In3AlP2Sb2 (space group Amm2, no. 38) | PET-MAD-S 1.6 (machine-learned potential) | K_0: 55 GPa
AgInSn (space group P4mm, no. 99), at 4 GPa | DFT (r2SCAN) | average DOS within approximately ±0.2 eV of the Fermi level: 0.368 states/eV per atom
Al3Cu4 (space group I4/mmm, no. 139), +1% [001] uniaxial strain, lateral dimensions fixed | DFT (r2SCAN) | average DOS within approximately ±0.2 eV of the Fermi level: 0.187 states/eV per atom | E_strain: 0.624 meV atom⁻¹ | σ_uniaxial (tensile > 0): 1.861 GPa
Na3InCl6 (space group R3, no. 146) | PBEsol+SOC | volume per atom: 24.9 A^3/atom
MnPdN2 (space group I-42d) | WC (remark: doubtful: the cell's symmetry or starting geometry may have kept it from a lower structure) | average DOS within approximately ±0.2 eV of the Fermi level: 0.792 states/eV per atom
W2MoSiC4 (space group P3m1, no. 156), P3m1 ordered phase, 40% dissimilar pairs | DFT (r2SCAN) | unit-cell edge length a: 3.125 Å | unit-cell parameter c: 11.45 Å | mass density: 9.258 g/cm^3 | average nearest-neighbor distance ⟨d_NN⟩: 1.961 Å
PbTaNO2 (space group P4mm, no. 99) | hybrid DFT (HSE06) | mass density: 10.46 g/cm^3 | average nearest-neighbor distance ⟨d_NN⟩: 2.075 Å | unit-cell edge length a: 3.941 Å | unit-cell parameter c: 4.436 Å | average nearest-neighbor distance at the 8-coordinate Pb site: 2.748 Å
C10H4N2S2 (space group P21/c, no. 14) | HSE06+D3(BJ) (remark: doubtful: it includes the strain energy of another functional's geometry) | E_form: 0.19 eV/atom
Fe2Sn (space group P-3m1, no. 164) | revTPSS | net magnetization: 1.65 μ_B/atom
Ba4SrCaN2Bi2 (space group Cmmm, no. 65) | SevenNet-0 (machine-learned potential) | K_0: 41 GPa
YbZn2P2 (space group P-3m1, no. 164) | DFT (PBEsol) (remark: 4f levels left out) | aggregate Young's modulus Y (VRH): 118.5 GPa | elastic stiffness constant C12: 51.66 GPa | elastic stiffness constant C13: 44.44 GPa | elastic stiffness constant C33: 132.1 GPa | elastic stiffness constant C44: 43.55 GPa
Lu3InC (space group Pm-3m), +1.6% biaxial strain in the (110) plane, other dimensions held | LAK | average DOS within approximately ±0.2 eV of the Fermi level: 0.098 states/eV per atom
PdGeS (space group Pca21), +1.5% biaxial strain in the (010) plane | DFT (PBEsol) | median optical transition energy E_med: 2.072 eV | E_strain: 6.062 meV atom⁻¹ | ⟨σ_∥⟩ (tension positive): 3.875 GPa
La2YAg3O6 (space group C2/m, no. 12) | SevenNet-l3i5 (machine-learned potential) | polycrystalline shear modulus in the Voigt-Reuss-Hill approximation: 24.99 GPa | aggregate Young's modulus Y (VRH): 69.09 GPa | VRH Poisson's ratio: 0.382 | polycrystalline longitudinal sound velocity: 4.768 km/s | polycrystalline shear wave velocity: 2.083 km/s | θ_D from elastic constants: 262.9 K
Ti4NbMo3Fe4 (space group P2/m, no. 10) | DFT (r2SCAN) | shortest Fe nearest-neighbour distance: 2.438 Å | longest Fe bond length in the first coordination shell: 3.040 Å
AgAuZnSiTe4 (space group I-4, no. 82) | PET-MAD-S 1.6 (machine-learned potential) | elastic stiffness constant C44: 25.16 GPa | VRH Poisson's ratio: 0.341 | polycrystalline longitudinal sound velocity: 3.388 km/s | polycrystalline shear wave velocity: 1.665 km/s | θ_D from elastic constants: 179.9 K
Ag3SO4F (space group P-43m, no. 215), biaxial ε_∥ = -2.4%, (001) plane | DD-RSH-CAM | calculated smallest direct gap: 5.707 eV
Ga3Al5N7P (space group P3m1, no. 156), sheared by +0.75% between the [1-100] and [0001] axes | DFT (r2SCAN) | average DOS within approximately ±0.4 eV of the Fermi level: 0.056 states/eV per atom | E_strain: 0.182 meV atom⁻¹ | τ_shear: 0.658 GPa
TaWNb2S8 (space group P3m1, no. 156) | r2SCAN+D3(BJ) | average DOS within approximately ±0.4 eV of the Fermi level: 0.501 states/eV per atom | polycrystalline shear modulus in the Voigt-Reuss-Hill approximation: 30.71 GPa | aggregate Young's modulus Y (VRH): 78.17 GPa | elastic stiffness constant C11: 206.0 GPa | elastic stiffness constant C12: 69.57 GPa | elastic stiffness constant C13: 8.39 GPa
Sr2ScNbO6 (space group I4/m), on the lattice of Sr2FeNbO6 | optPBE-vdW (remark: doubtful: a control may not isolate what it is meant to, or may not be quite as described) | calculated smallest direct gap: 3.337 eV
SbAl4PAs4 (space group Imm2), at 8 GPa | hybrid DFT (HSE06) | average DOS within approximately ±0.2 eV of the Fermi level: 0.191 states/eV per atom
Ir8Li3CuGe4 (space group I4/mmm, no. 139) | DFT (PBEsol) | lowest zone-centre optic mode frequency (negative when imaginary): 77.55 cm⁻¹
MnRh2Ga (space group Fm-3m, no. 225) | DFT (PBEsol) | net magnetization: 1.02 μ_B/atom
Sr3MoSe6 (space group C2/m, no. 12) | PET-MAD-S 1.6 (machine-learned potential) | lowest zone-centre optic mode frequency (negative when imaginary): -37.34 cm⁻¹
Sn2Hg2Se3Te (space group R3m, no. 160) | PET-OMat-S (machine-learned potential) | polycrystalline shear modulus in the Voigt-Reuss-Hill approximation: 5.92 GPa | aggregate Young's modulus Y (VRH): 16.30 GPa | VRH Poisson's ratio: 0.378 | polycrystalline longitudinal sound velocity: 2.195 km/s | polycrystalline shear wave velocity: 0.973 km/s | θ_D from elastic constants: 101.6 K
Sc4C3 (space group I-43d), +1.5% biaxial strain in the (001) plane, other dimensions held | DFT (PBEsol) | E_strain: 4.952 meV atom⁻¹ | ⟨σ_∥⟩ (tension positive): 4.055 GPa
Mo2Ni3Au3 (space group Pmmn, no. 59) | MACE-MPA-0 (machine-learned potential) | polycrystalline shear modulus in the Voigt-Reuss-Hill approximation: 55.65 GPa | aggregate Young's modulus Y (VRH): 153.2 GPa | VRH Poisson's ratio: 0.376 | polycrystalline longitudinal sound velocity: 4.564 km/s | polycrystalline shear wave velocity: 2.032 km/s | θ_D from elastic constants: 278.2 K
Sr2UCdO6 (space group Fm-3m) | hybrid DFT (HSE06) (remark: doubtful) | m_h* (harmonic average over directions): 1.054 m_e
FePdB2 (space group Imma), no spin | DFT-LDA | average DOS within approximately ±0.4 eV of the Fermi level: 0.679 states/eV per atom
Sr2AlTaO6 (space group P4/mmm, no. 123), initialized in form 2 of P4/mmm | SCAN | calculated band-gap energy: 1.54 eV
Rb2SnPo2 (space group Ibam, no. 72) | DFT (r2SCAN) | m_h* (harmonic average over directions): 1.135 m_e
PuAl2 (space group Cmmm, no. 65) | DFT (PBEsol) | unit-cell edge length a: 4.655 Å | unit-cell parameter b: 8.087 Å | unit-cell parameter c: 2.900 Å | mass density: 9.065 g/cm^3 | average nearest-neighbor distance ⟨d_NN⟩: 2.754 Å; vs observed: PuAl2 (Fd-3m): density = 8.089 g/cm³ (X-ray density)